AlN(0001) after 1.0 HCl per nm² adsorb on a surface having three Al–OH and one Al–H2O per four top-layer Al atoms, 1.00 nm² slab cell; r²SCAN+rVV10 (remark: a rebuilt layer, which a real surface needn't reach; from a provisional projection; the polar slab has an unscreened field; the starting surface has a lower form); mean ICOHP for Cl-Al pairs where the added Cl binds to 1 Al -7.15 eV; mean Cl-Al bond order (ICOBI) for added Cl bonded to 1 Al 0.84